Simulation summary

Formula	Space group	System	Theory	Remark	Result
HfZrTaTe₆	Cm	-	HISS	-	DOS within ~0.4 eV of E_F 0.334 states/eV per atom
Hf5Ge3	P63/mcm	Ag substituting for Hf (8-fold site), 1 in 20	GGA-PBEsol	-	DOS within ~0.4 eV of E_F 0.534 states/eV per atom
Hf₃VZn₈	Cm	-	GGA-PBEsol	-	DOS within ~0.4 eV of E_F 0.697 states/eV per atom; DOS spin polarization near E_F -19.44 %; max. atomic spin moment m_s 2.044 μ_B
TaTi₃Mo₂Pt₂	I4mm	-	OFR2	-	DOS within ~0.4 eV of E_F 0.672 states/eV per atom
TaVMn2Ir2Al2	P-4m2	neutral Al-on-Mn antisite, 32-atom cell	r2SCAN meta-GGA	-	DOS within ~0.4 eV of E_F 0.522 states/eV per atom
AgTeSe₄	P2/c	-	r2SCAN meta-GGA	-	DOS within ~0.4 eV of E_F 0.415 states/eV per atom
Nb₃B₂	P4/mbm	Mn atom occupying a Nb lattice site (Mn_Nb) (12-fold site), 2.78% Mn	HSE06 hybrid DFT	-	DOS within ~0.4 eV of E_F 0.238 states/eV per atom
Zr₆RhSn	Pm3̄	Cu atom occupying a Rh lattice site (Cu_Rh), 1 in 4	GGA-PBEsol	-	DOS within ~0.4 eV of E_F 1.034 states/eV per atom
IrCo₄	I4/mmm	-	GGA-PBEsol	-	DOS within ~0.4 eV of E_F 1.330 states/eV per atom; DOS spin polarization near E_F -29.27 %; max. atomic spin moment m_s 1.694 μ_B
Sr₂Zn₇Al	C222	Ba atom occupying a Sr lattice site (Ba_Sr), 1 in 6	HSE03	-	DOS within ~0.4 eV of E_F 0.443 states/eV per atom
Ga₄Al₄N₇As	Cm	Zn atom occupying an Al lattice site (Zn_Al) (site 1 of 4), 1 in 8	r2SCAN meta-GGA	-	DOS within ~0.4 eV of E_F 0.017 states/eV per atom
BaAg₂ZnF₈	P1̄	neutral vacancy on the Ag sublattice (V_Ag), 36-atom cell	optPBE-vdW	-	DOS within ~0.4 eV of E_F 0.348 states/eV per atom
La₈SnSb₃Te₄	R3̄m	neutral antisite Sb on the Te sublattice (Sb_Te) (site 1 of 2), 32-atom cell	HSE06 hybrid DFT	-	DOS within ~0.4 eV of E_F 0.287 states/eV per atom
Hf₂V₃Co	R3̄m	neutral vacancy on the Hf sublattice (v_Hf), 24-atom cell	r2SCAN meta-GGA	-	DOS within ~0.4 eV of E_F 1.187 states/eV per atom
LaPdTl	P31m	Hg atom occupying a Tl lattice site (Hg_Tl), 1 in 9	HSE06 hybrid DFT	-	DOS within ~0.4 eV of E_F 0.547 states/eV per atom
Sn₄As₃S	Cmmm	-	GGA-PBEsol	-	DOS within ~0.4 eV of E_F 0.417 states/eV per atom
Ca₃RhSn₃	C2/m	-	r2SCAN meta-GGA	-	DOS within ~0.4 eV of E_F 0.416 states/eV per atom
RhPtAg	P4/nmm	-	HSE06 hybrid DFT	-	DOS within ~0.4 eV of E_F 0.580 states/eV per atom
Ni₂Zn₃Ge	Fd3̄m	Fe atom occupying a Ni lattice site (Fe_Ni), 1 in 8	r2SCAN meta-GGA	-	DOS within ~0.4 eV of E_F 0.332 states/eV per atom; DOS spin polarization near E_F -12.04 %; max. atomic spin moment m_s 2.266 μ_B
BaCu	R3̄m	neutral vacancy on the Cu sublattice (V_Cu), 28-atom cell	GGA-PBEsol	doubtful: the average over energy may be far from the value at the Fermi level itself, and can even change the other way	DOS within ~0.4 eV of E_F 0.786 states/eV per atom
Sc₆RuSe₂	P6̄2m	-	HSE06 hybrid DFT	-	DOS within ~0.4 eV of E_F 0.639 states/eV per atom
Ag2Te2S	P-1	-	DFT-LDA	-	DOS within ~0.4 eV of E_F 0.395 states/eV per atom
BaMgAl₂Si	Imm2	neutral vacancy on the Ba sublattice (V_Ba), 25-atom cell	GGA-PBEsol	-	DOS within ~0.4 eV of E_F 0.322 states/eV per atom
Ir₃Ni	P4/mmm	-	vdW-DF-C09	-	DOS within ~0.4 eV of E_F 1.177 states/eV per atom